Compound & Functional & Lattice parameter (a) [Å] & Mean V-V bond distance [Å] & Mean V-W bond length [Å] & Mean W-W bond distance [Å] \\
\hline
a random bcc W0.5V0.5 alloy & r²SCAN & 3.078 & 2.655 & 2.659 & 2.691 \\